At the DFT-r2SCAN level, intermetallic Y₃Sc₇Pt₄ (space group C2/m, #12) shows a Fermi-level density of states of 1.14 per eV per atom.
According to r2SCAN shifted to the HSE06 gap + SOC, BiBr₂LaO₂ (space group P4mm, #99) has a zero-frequency electronic refractive index of 2.33, an electronic dielectric constant of 5.44, a refractive index at a wavelength of 589 nm of 2.46, a long-wavelength birefringence of 0.141, a Δn(589 nm) of 0.169 and an Abbe value of 13.
According to DFT-r2SCAN, B₇Bi₃O₁₂ (space group P1̄, #2) has a shortest B–O distance of 1.34 Å and a shortest Bi–O distance of 2.35 Å.
According to r2SCAN+rVV10, the barium gold zinc arsenide Ba₃Au₂Zn₂As₄ (space group P3̄m1, #164) has a ratio of bulk to shear moduli (K/G) of 1.76, a longitudinal sound velocity vL of 3.83 km/s, a speed of sound (transverse waves) of 2.18 km/s, an average sound speed v_avg of 2.42 km/s, a TD of 244 K and a theoretical minimum κL of 0.52 W/(m K).
According to r2SCAN+U, the potassium gallium plutonium chloride KGaPu₂Cl₈ (space group P2/m, #10) has a Pu 5f orbital occupancy per atom of 5.2, a DOS-weighted average of E − E_VBM over occupied Pu 5f states of -0.53 eV, a Cl 3p orbital occupancy per atom of 5.4 and a DOS-weighted average of E − E_VBM over occupied Cl 3p states of -2.59 eV.
At the DFT-r2SCAN level, intermetallic Ir₅Pt (space group Cmmm, #65) shows a Bader partial charge averaged over Ir sites of 0.03 e and a Bader partial charge averaged over Pt sites of -0.17 e.
According to r2SCAN+rVV10 shifted to the HSE06 gap, C₆H₄Cu₂N₄S₂ (space group P2₁/c, #14) has a zero-frequency electronic refractive index of 2.05, an electronic dielectric constant of 4.19, a refractive index at a wavelength of 589 nm of 2.30, a long-wavelength birefringence of 0.510, a Δn(589 nm) of 0.388 and a direct absorption edge (α = 1 μm⁻¹) of 2.12 eV.
According to r2SCAN+rVV10, Rb2CaBe2Se4 (space group C2/m) has a Vzz(Rb) of -3.24 ×10²¹ V/m², an asymmetry parameter of the electric field gradient at Rb of 0.19, a Rb quadrupolar coupling constant CQ (absolute value) of 10.4 MHz, a highest ν_NQR(Rb) of 5.25 MHz, a Vzz(Ca) of 3.57 ×10²¹ V/m² and an asymmetry parameter of the electric field gradient at Ca of 0.18.
According to DFT-r2SCAN, intermetallic SrTiPd₆ (space group P4/mmm, #123) has an interband part of Im ε(ω) at a photon energy of 3 eV of 18 and an interband part of Im ε(ω) at a photon energy of 5 eV of 7.4.
At the r2SCAN+rVV10 level, Cl₁₂Cs₄Ge₃Pb (space group Im3̄m, #229) shows a Cs 5p orbital occupancy per atom of 6.0, a DOS-weighted average of E − E_VBM over occupied Cs 5p states of -8.65 eV, a Pb 6s orbital occupancy per atom of 1.9, a DOS-weighted average of E − E_VBM over occupied Pb 6s states of -7.70 eV, a Pb 6p orbital occupancy per atom of 1.4 and a Ge 4s orbital occupancy per atom of 1.9.
At the r2SCAN+rVV10 level, AsRaRbS₄ (space group P2₁/m, #11) shows a calculated direct gap Eg^dir of 2.18 eV and a calculated band gap with SOC of 2.17 eV.
At the r2SCAN+rVV10 level, the lead indium protactinium chloride PbIn₂PaCl₈ (space group P2/m, #10) shows a me* along c of 23 m0 and an effective electron mass along a* of 36 m0.